DFT results

| formula | space group | functional | remark | alloy formation enthalpy from the I4/mcm parent compounds CoSn2 and CoGa2 [meV atom⁻¹] |
|---|---|---|---|---|
| orthorhombic Co2GaSn3 | Fmm2, #42 | DFT (PBEsol) | doubtful: the cell and its end members may not have kept one structure | 31.61 |